With r²SCAN+rVV10, we obtain for a lone Cu atom adsorbed on Ag(111) with both in-plane lattice constants expanded by 1.5% a nearest-neighbour distance to Ag at the saddle point for the most facile hop of 2.46 Å, a perpendicular height at the transition state for the most favourable hop, referenced to the clean surface's highest atom of 1.80 Å, a Bader charge at the saddle point of the lowest-barrier hop of 0.04 e and a Hirshfeld spin moment (absolute value) of the diffusing adatom at the top of the lowest hopping barrier of 0.00 Bohr magnetons.
With PBEsol, we obtain for Mo/Ag(2 ML)/Pt(111) (single adatom, pseudomorphic film) (remark: the added element's arrangement is assumed) a nearest Ag neighbor distance at the minimum-energy binding site of 2.74 Å, an elevation above the unadsorbed surface's outermost atom at the energetically lowest site of 2.16 Å, a net Bader charge at the lowest-energy adsorption site of 0.43 e, a Hirshfeld spin moment (absolute value) of the adsorbed atom at its global-minimum adsorption site of 4.31 Bohr magnetons and an E(hcp) − E(fcc) of 0.014 eV.